Computed values

When V (Im-3m) is measured, the bulk modulus is 161.9 GPa (bcc). At the revPBE+D3 level, bcc V shows a bulk modulus B of 207 GPa.